Calculated properties

compound & space group & system & method & remark & result \\
\hline
C2 on δ-Ni$_{2}$Si(100), Ni-terminated, in the b < a < c axis setting & - & - & optB88-vdW//rev-vdW-DF2 & the same calculation in rev-vdW-DF2 missed its lab check & formation energy relative to CH$_{4}$(g) and H$_{2}$(g) 3.93 eV \\
gaseous RhCp(PMe3)⁻ & - & doublet, anion of: (cyclopentadienyl)(trimethylphosphine)rhodium & ωB97X-D3(BJ) & - & ZPE correction 5.339 eV \\
Cl adatom on H-terminated Si(100)(2×1), both atoms of each dimer bearing one H & - & surface coverage 0.85 /nm² & ωB97M-V//r2SCAN+rVV10 & not checked against measurements; a bond of the surface opens & adsorption energy E$_{ads}$ (negative = exothermic) -1.90 eV; E$_{ad}$ referenced to 0.5 Cl$_{2}$ -0.65 eV \\
isolated Ru atom on suspended single-layer h-BN containing a V_B, strained 6% biaxially in tension & - & as adsorbed & r2SCAN+rVV10 & - & Q$_{B}$(Ru) 1.08 e; Hirshfeld moment on Ru 0.89 Bohr magnetons; net magnetic moment (spin) 1 Bohr magnetons; minimum Ru–N distance 1.93 angstrom \\
Cu single atom + V_S(top) in free-standing GaS monolayer & - & - & r2SCAN+rVV10 & not checked against measurements; a trap on the path costs more to leave; from below, a trap on the path costs more to leave; leaving the opening costs more & E$_{a}$ for penetration of the sheet from above, from the landing site 1.54 eV; through-layer migration barrier for an atom landing on the lower face, relative to its landing site 0.50 eV \\
4H-silicon carbide & P6$_{3}$mc & germanium-hydrogen pair (Ge$_{\mathrm{Si}}$–H$_{\mathrm{i}}$), 4H polytype, charge 0, spin 1/2, on the quasi-cubic site of Si, about Cs symmetry, nucleus: Si with 4 C at 1.89 to 1.91 Å and 1 H at 1.93 Å, 1.93 Å from the atom with the most spin & r2SCAN on HSE06 geometries & this charge is never the stable one; the isotropic part lacks core polarization & ²⁹Si a$_{iso}$ -32.6 MHz; silicon-29 dipolar hyperfine coupling constant (A∥ − A$_{iso}$)/2 1.11 MHz \\
hydroxylated monoclinic HfO2(-111), with 2.3 terminal OH and 2.3 bridging OH per nm² & - & surface Hf atom (bonded to 6 O, and to O of the adsorbate; 1.6 Å below the adsorbate-free surface's top heavy atom) beside the adsorbed product of the step O-H* + Hf(MeCp)2Me(OMe) → O-Hf(MeCp)Me(OMe)* + MeCpH, coverage 0.76 per nm² & PBEsol ΔSCF on r2SCAN+rVV10 geometries & its lab check passed, but had no case like this; its calibration, in a metal, may not carry over; the product may have lower forms; less sure for a transition metal in a compound & Hf 4f7/2 core-electron binding energy (CEBE) from the adsorbate-free substrate's vacuum level on a scale anchored to one measured line 21.11 eV \\
isolated system of one neutral zinc atom and one neutral iridium atom & - & collision: head-on, energy: CM frame, electronic state: lowest found & scalar-relativistic ωB97M-V & not checked against measurements & minimum approach distance at an energy of 300 eV 0.881 angstrom; minimum approach distance at an energy of 1000 eV 0.661 angstrom; minimum approach distance at an energy of 3000 eV 0.4873 angstrom \\
reaction WBr5* + SiI3* → WBr4* + SiBrI3* on the Si-terminated tetragonal WSi2(112) surface & - & - & harmonic transition-state theory on RPBE//rev-vdW-DF2 & only an estimate, as no saddle converged & log10(k$_{f}$/s⁻¹) at 200 °C, per site at unit coverages -0.7; log10(k$_{f}$/s⁻¹) at 300 °C, per site at unit coverages 1.7; log10(k$_{f}$/s⁻¹) at 400 °C, per site at unit coverages 3.3 \\
monoclinic ZrO2 & P21/c & C on O's site, charge +2, spin 1, on the O site with 3 Zr at a mean 2.09 Å, about C1 symmetry, nucleus: O with 3 Zr at 2.04 to 2.14 Å, 2.71 Å from the atom with the most spin & DFT-HSE06 & this charge is never the stable one; the ground state is unsure & PAW-sphere p spin population of the atom 0.037 electrons \\
α-cristobalite SiO$_{2}$(101) surface with 4.9 single silanol groups per nm² & - & band of the O-H stretch of weakly hydrogen-bonded OH bonded to Hf and Si (one mode per cell) at the reacting site after the step Hf-O-H* + ZrCl4 → Hf-O-ZrCl3* + HCl (earlier: HfCl4 binds at O-H and loses Cl as HCl, then H2O replaces the grafted group's Cl with OH, releasing HCl (three times)), slab model with a cell area of 1.6 nm² & DFT-PBEsol & the product may have lower forms & average bond length for the stretching mode 0.990 angstrom \\
amorphous In-Ga-Zn oxide (In:Ga:Zn = 5:1:3) & - & O atom (bonded to 2 In and 2 Zn; 3.37 Å from the defect) at an O vacancy (charge 0; the missing O was bonded to 2 In and 1 Zn; nearest metals In at 1.4 Å, In at 2.1 Å, Zn at 2.2 Å, In at 3.2 Å and Zn at 3.3 Å) & DFT-r2SCAN & such values missed their lab check; a learned potential made the glass & NQCC C_Q for ¹⁷O 2.07 MHz; asymmetry η$_{Q}$ of the quadrupole coupling tensor 0.72 \\
Cu(111) (clean surface) & - & (cyclopentadienyl)tris(dimethylamido)hafnium adsorbed on a full inhibitor layer of acetic acid (bound by AcOH → C2H3O2* + ½ H2; 6.7 per nm²), less one molecule per cell,, 1.48 nm² periodic slab model & transition-state theory on optB88-vdW//r2SCAN+rVV10 & not checked against measurements; with estimated vibrations & activation energy of non-dissociative desorption at 250 °C (Arrhenius) 0.75 eV; log10 k$_{des}$ (k$_{des}$ in s⁻¹) for desorption of the intact molecule at 150 °C 10.1; log10 k$_{des}$ (k$_{des}$ in s⁻¹) for desorption of the intact molecule at 250 °C 11.9; log10 k$_{des}$ (k$_{des}$ in s⁻¹) for desorption of the intact molecule at 350 °C 13.0 \\
the transition state of the gas-phase protolysis Mo(CH2CHCH2)Cp(CO)2 + HCl → Mo(CH2CHCH2)Cl(CO)2 + CpH & - & singlet path & ωB97X-D3(BJ) & - & Mo-C distance (breaking bond) 2.30 angstrom; Mo-C Mayer bond order (breaking bond) 2.02; H-Cl distance (breaking bond) 1.92 angstrom; H-Cl Mayer bond order (breaking bond) 0.30; incipient Mo–Cl bond distance 3.50 angstrom; Mayer bond order of the developing molybdenum–chlorine bond 0.17 \\
a-Si$_{2}$N$_{2}$O with NH$_{2}$, OH and NH surface densities of 1.7, 3.4 and 3.4 nm⁻² & - & reaction O-H* + BCl3 → O-BCl2* + HCl, 1.18 nm² supercell, gas pressure 10 Pa & transition-state theory on r2SCAN+rVV10 & not checked against measurements; its edge-sharing tetrahedra may be unusually reactive; one patch of a glass that a learned potential made; the adsorbed by-product has given its proton to another atom; the slab has a lower form & Arrhenius desorption energy E$_{des}$ of the gaseous product, T = 250 °C 0.61 eV; log10 of the pre-exponential factor for product desorption in s⁻¹ at 250 °C 16.0; log10 k in s⁻¹ for the product desorption step at 250 °C 10.1 \\
P21/c monoclinic phase of Hf$_{0.5}$Zr$_{0.5}$O$_{2}$ with Mg dopants at 3.12% of cation sites and charge-neutralizing O vacancies at 1.56% of sites & - & Zr$_{16}$Hf$_{15}$MgO$_{63}$ SQS supercell, one configuration, matched to the polar phase's (111) plane at -2% biaxial strain, own lowest-energy orientation & r2SCAN+rVV10 & the monoclinic phase is strongly distorted & ECN of Mg 5.4; average bond length l$_{av}$ of Mg 2.092 angstrom; ECN of Hf 6.4; average bond length l$_{av}$ of Hf 2.110 angstrom; ECN of Zr 6.3; average bond length l$_{av}$ of Zr 2.124 angstrom \\
H interstitial near the amorphous ZrO$_{2}$/amorphous Al$_{2}$O$_{3}$ interface & - & host a-ZrO$_{2}$, depth from interface 1: 3.3 Å, bonded neighbors: 1 O at q = +1, 2 Zr at q = -1 & TASK & one site in one model; one charge is only metastable; the glass itself may hold the carrier; the same calculation in HSE06 missed its lab check & (+1/0) charge transition level above the VBM of amorphous ZrO$_{2}$ 5.25 eV \\
beta-silicon nitride & - & phosphorus substitutional on silicon (PSi), charge state +1 & DFT-PBEsol & - & d_P–N (4 nearest N) 1.66 angstrom; k$_{stretch}$(P–N) for the 4 nearest N atoms 17.4 eV/Å² \\
isolated system of one neutral iron atom and one neutral palladium atom & - & lowest-lying state found, unrestricted orbitals & scalar-relativistic Hartree-Fock & unlike r2SCAN's & N$_{α}$ − N$_{β}$ at R = 1.3 Å 4 \\
scission of surface-bound Ni(CH$_{2}$CHCH$_{2}$)$_{2}$ into surface-bound Ni(CH$_{2}$CHCH$_{2}$) and CH$_{2}$CHCH$_{2}$ on the Ni/Si termination of NiSi(111) & - & - & harmonic transition-state theory on optB88-vdW//rev-vdW-DF2 & the same calculation in rev-vdW-DF2 missed its lab check on barriers & log10 k$_{f}$(200 °C) in s⁻¹ 5.8; log10 k$_{f}$(300 °C) in s⁻¹ 7.0; log10 k$_{f}$(400 °C) in s⁻¹ 7.8; log10 of the reverse rate constant in s⁻¹ at 300 °C, per site at unit coverages -6.2; log₁₀ of the surface reaction probability per collision from the gas phase at 300 °C 0.0 \\
*WOBr$_{3}$ → *WOBr$_{2}$ + *Br over W(110) & - & - & harmonic transition-state theory on rev-vdW-DF2 & this method missed its lab check on barriers; the barrier may be too low, as DFT didn't follow the whole path; the path may not begin at the reactant's pose; DFT didn't follow the whole path & log10 of the reverse rate constant in s⁻¹ at 300 °C, per site at unit coverages 8.2 \\
wurtzite-type Ga$_{0.75}$Sc$_{0.25}$N containing O at 12.5% of anion sites and charge-balancing cation vacancies at 4.17% of cation sites & - & 0 GPa, Ga$_{34}$Sc$_{12}$N$_{42}$O$_{6}$ quasirandom supercell, single configuration, one polar domain & DFT-HSE06 & the same calculation in r2SCAN+rVV10 missed its lab check & piezoelectric coefficient d$_{33}$ 8.3 pm/V; piezoelectric coefficient d$_{31}$ -3.1 pm/V; piezoelectric coefficient d$_{15}$ -2.8 pm/V; effective piezoelectric coefficient d33,f of a clamped film along c 5.66 pm/V \\
zinc-blende gallium arsenide & F$\bar{4}$3m & vacancy-vacancy pair (VAs–VGa), charge +1, spin 1/2, about Cs symmetry, nucleus: As with 3 Ga at 2.41 to 2.44 Å, 3.63 Å from the atom with the most spin, mean of 2 alike & r2SCAN on HSE06 geometries & sensitive to the k-mesh; the isotropic part lacks core polarization; in a test radical the isotropic part was over 25% off the all-electron value & A$_{iso}$(⁷⁵As) 130 MHz; axial hyperfine interaction parameter b for ⁷⁵As (where A∥ = a + 2b) 17.7 MHz \\
hydroxylated β-Ga$_{2}$O$_{3}$(010) surface with 5.8 terminal and 5.8 bridging OH groups per nm² & - & surface O atom (bonded to 2 Ga, and to Ga of the adsorbate; 1.7 Å below the adsorbate-free surface's top heavy atom) beside the adsorbed product of the step O-H* + GaMe3 → O-GaMe2* + CH4, at a coverage of 0.73/nm² & r2SCAN ΔSCF on r2SCAN+rVV10 geometries & its lab check passed, but had no case like this; the product may have lower forms & O 1s core-electron binding energy (CEBE) from the adsorbate-free substrate's vacuum level on a scale anchored to one measured line 535.96 eV; O 1s CLS relative to the substrate component 0.22 eV; initial-state contribution to the substrate-referenced oxygen 1s binding-energy shift 0.23 eV; final-state term of ΔE$_{B}$(O 1s) relative to the substrate peak -0.01 eV \\
(0001) face of ruthenium with 25% of its hcp hollows filled by oxygen in a 2×2 superstructure & - & surface O atom (bonded to Ru, and to Si of the adsorbate; 0.9 Å above the adsorbate-free surface's top heavy atom) beside reacted SiI4 (split into ISi (on O and Ru) and 3 × I (on Ru)), at a coverage of 0.99/nm² & r2SCAN ΔSCF on r2SCAN+rVV10 geometries & its lab check passed, but had no case like this; other products may be lower & E$_{B}$(O 1s) (E$_{F}$ = 0, calibrated to one experimental line) 529.34 eV \\
Li2AgAl & F-43m & - & DFT-HSE06 & not checked against measurements & resistivity–mean free path product, constant-λ approximation 8.85 ×10⁻¹⁶ Ω m² \\
AlBr2Cl adsorbed on Al-terminated γ-TiAl(110) & - & - & rev-vdW-DF2 & - & shortest interfacial Al–Ti bond, adsorbate Al to surface Ti 2.68 angstrom; shortest adsorbate-surface Al-Al bond length 2.77 angstrom; shortest interfacial Br–Al bond, adsorbate Br to surface Al 2.69 angstrom; shortest interfacial Cl–Al bond, adsorbate Cl to surface Al 2.37 angstrom; d(Al–Br) in the adsorbate 2.45 angstrom; d(Al–Cl) in the adsorbate 2.37 angstrom \\
Rh(CH3)(CO)2 adsorbed on Al/Rh-terminated RhAl(110) & - & - & r2SCAN+rVV10//rev-vdW-DF2 & the same calculation in rev-vdW-DF2 missed its lab check & formation energy taking Rh(s), CH$_{4}$(g), H$_{2}$O(g) and H$_{2}$(g) as the reference states 3.56 eV \\
scandium trialuminide (Al$_{3}$Sc) & Pm$\bar{3}$m & unsupported 1.18-nm-thick nanosheet with (111) faces, made, 5 layers of atoms, upper face decorated with ordered fluorine adatoms at an areal density of 3.5 nm⁻² & DFT-r2SCAN & this method missed its lab check on elements' work functions & mean work function φ (upper and lower surfaces) 4.34 eV \\
surface Si vacancy on Si-terminated ZrSi$_{2}$(130) (C49 structure) & - & ideal surface with the energetically preferred termination & PBEsol + transition-state theory with r2SCAN vibrations & the same calculation in r2SCAN missed its lab check on pure metals' adatoms; a lower path may exist; this ideal face wouldn't be stable in equilibrium & log10 of the in-plane defect diffusivity perpendicular to [001] in cm²/s at 300 °C -18.2 \\
In-Ga-Zn oxide (amorphous, 1:1:2 metal atomic ratio) & - & In atom (with a share of the trapped electrons; neighbours O at 2.11, 2.21, 2.31 and 2.52 Å; nearest metal Ga at 2.56 Å; 3.98 Å from the defect) at interstitial H (charge -1; as a hydroxyl; nearest metals Ga at 2.5 Å, In at 2.7 Å, Ga at 2.8 Å, In at 3.0 Å and Zn at 3.1 Å) & DFT-r2SCAN & not checked against measurements; a learned potential made the glass; the structure isn't a minimum in HSE06; metals trap two of the electrons, and in HSE06 such forms are almost never as stable as charge +1; includes a lasting rearrangement of the glass; without the cell's charged background, about 0.2 eV higher per unit of positive charge; with the core hole its sign may differ & ΔE$_{B}$(In 1s, initial state) with respect to the pristine-film In average 0.56 eV; In 1s binding energy shift in the initial-state approximation, relative to the same atom without the defect 0.57 eV \\
reaction of the HF$_{2}$⁻ anion with Ge(OH)$_{2}$F–OGe(OH)$_{3}$ (model compound for GeO$_{2}$) that cleaves the Ge–O linkage in water & - & 3 added explicit waters, c(etchant) = 1 mol/L, along the associative path & ωB97M-V/SMD//B3LYP-D4 & this method missed its lab check & electronic energy of INT3 (adduct) relative to the separated reactants -106.8 kJ mol⁻¹; ΔE$_{elec}$ of TS4 (Ge–O cleavage) vs. separated reactants -94.2 kJ mol⁻¹; electronic energy of the exit-channel complex relative to the separated-reactant asymptote -118.3 kJ mol⁻¹ \\